* BaPdO(AsO4) in C2/c, No. 15: DFT (r2SCAN) bulk modulus divided by modulus of rigidity 2.75, longitudinal sound velocity vL 4.30 km/s, speed of sound (transverse waves) 2.13 km/s, Debye-averaged speed of sound 2.39 km/s, θD 286 K, amorphous limit of the lattice thermal conductivity 0.77 W/mK
* intermetallic FeSn4 in I4/mmm, No. 139: DFT (r2SCAN) (remark: metallic, and in good metals electrons carry most of the heat) bulk modulus divided by modulus of rigidity 1.65, longitudinal sound velocity vL 3.92 km/s, speed of sound (transverse waves) 2.27 km/s, Debye-averaged speed of sound 2.52 km/s, θD 260 K, amorphous limit of the lattice thermal conductivity 0.57 W/mK
* scandium phosphide (Sc5P2) in P-1, No. 2: DFT (r2SCAN) (remark: metallic, and in good metals electrons carry most of the heat) bulk modulus divided by modulus of rigidity 1.93, longitudinal sound velocity vL 6.15 km/s, speed of sound (transverse waves) 3.40 km/s, Debye-averaged speed of sound 3.79 km/s, θD 413 K, amorphous limit of the lattice thermal conductivity 0.97 W/mK
* intermetallic Ba4Cu in Cmce, No. 64: r²SCAN+rVV10 (remark: metallic, and in good metals electrons carry most of the heat) bulk modulus divided by modulus of rigidity 1.67, longitudinal sound velocity vL 2.26 km/s, speed of sound (transverse waves) 1.31 km/s, Debye-averaged speed of sound 1.45 km/s, θD 114 K, amorphous limit of the lattice thermal conductivity 0.19 W/mK
* zirconium manganese boride (ZrMnB4) in Pbam, No. 55: DFT (r2SCAN) (remark: metallic, and in good metals electrons carry most of the heat) bulk modulus divided by modulus of rigidity 1.11, longitudinal sound velocity vL 9.25 km/s, speed of sound (transverse waves) 5.92 km/s, Debye-averaged speed of sound 6.50 km/s, θD 933 K, amorphous limit of the lattice thermal conductivity 2.7 W/mK
* C25H25BrO5 in P1, No. 1: r²SCAN+rVV10 bulk modulus divided by modulus of rigidity 2.56, longitudinal sound velocity vL 3.25 km/s, speed of sound (transverse waves) 1.65 km/s, Debye-averaged speed of sound 1.85 km/s, θD 257 K, amorphous limit of the lattice thermal conductivity 0.80 W/mK
* Ba3SnNb2O9 in P-3m1: DFT (r2SCAN) bulk modulus divided by modulus of rigidity 2.29, longitudinal sound velocity vL 5.16 km/s, speed of sound (transverse waves) 2.71 km/s, Debye-averaged speed of sound 3.03 km/s, θD 362 K, amorphous limit of the lattice thermal conductivity 0.95 W/mK
* Al2SnTe in I-42d: r²SCAN+rVV10 bulk modulus divided by modulus of rigidity 1.85, longitudinal sound velocity vL 4.47 km/s, speed of sound (transverse waves) 2.51 km/s, Debye-averaged speed of sound 2.79 km/s, θD 267 K, amorphous limit of the lattice thermal conductivity 0.55 W/mK
* niobium telluride (Nb5Te4) in I4/m, No. 87: DFT (r2SCAN) (remark: metallic, and in good metals electrons carry most of the heat) bulk modulus divided by modulus of rigidity 1.96, longitudinal sound velocity vL 4.08 km/s, speed of sound (transverse waves) 2.25 km/s, Debye-averaged speed of sound 2.51 km/s, θD 266 K, amorphous limit of the lattice thermal conductivity 0.61 W/mK
* gadolinium cobalt boride (GdCo4B) in P6/mmm, No. 191: DFT (r2SCAN) (remark: metallic, and in good metals electrons carry most of the heat) bulk modulus divided by modulus of rigidity 2.17, longitudinal sound velocity vL 5.36 km/s, speed of sound (transverse waves) 2.86 km/s, Debye-averaged speed of sound 3.20 km/s, θD 411 K, amorphous limit of the lattice thermal conductivity 1.1 W/mK
* BaLaCuSe3 in Cmcm: r²SCAN+rVV10 bulk modulus divided by modulus of rigidity 2.45, longitudinal sound velocity vL 3.54 km/s, speed of sound (transverse waves) 1.82 km/s, Debye-averaged speed of sound 2.04 km/s, θD 201 K, amorphous limit of the lattice thermal conductivity 0.44 W/mK
* La2Zn2Al in C2/m: DFT (r2SCAN) (remark: metallic, and in good metals electrons carry most of the heat) bulk modulus divided by modulus of rigidity 2.21, longitudinal sound velocity vL 3.70 km/s, speed of sound (transverse waves) 1.97 km/s, Debye-averaged speed of sound 2.20 km/s, θD 224 K, amorphous limit of the lattice thermal conductivity 0.50 W/mK
* tantalum aluminum boride (Ta3AlB4) in Pmmm, No. 47: DFT (r2SCAN) (remark: metallic, and in good metals electrons carry most of the heat) bulk modulus divided by modulus of rigidity 2.07, longitudinal sound velocity vL 6.00 km/s, speed of sound (transverse waves) 3.25 km/s, Debye-averaged speed of sound 3.63 km/s, θD 488 K, amorphous limit of the lattice thermal conductivity 1.4 W/mK
* intermetallic Ca2AuAl3 in P6_3/mmc, No. 194: DFT (r2SCAN) (remark: metallic, and in good metals electrons carry most of the heat) bulk modulus divided by modulus of rigidity 1.40, longitudinal sound velocity vL 5.37 km/s, speed of sound (transverse waves) 3.25 km/s, Debye-averaged speed of sound 3.60 km/s, θD 391 K, amorphous limit of the lattice thermal conductivity 0.88 W/mK
* monoclinic BaSi2O5: DFT (r2SCAN) bulk modulus divided by modulus of rigidity 1.63, longitudinal sound velocity vL 5.25 km/s, speed of sound (transverse waves) 3.05 km/s, Debye-averaged speed of sound 3.38 km/s, θD 406 K, amorphous limit of the lattice thermal conductivity 1.0 W/mK
* intermetallic LaYRh4 in F-43m, No. 216: DFT (r2SCAN) (remark: metallic, and in good metals electrons carry most of the heat) bulk modulus divided by modulus of rigidity 2.93, longitudinal sound velocity vL 4.80 km/s, speed of sound (transverse waves) 2.33 km/s, Debye-averaged speed of sound 2.61 km/s, θD 296 K, amorphous limit of the lattice thermal conductivity 0.76 W/mK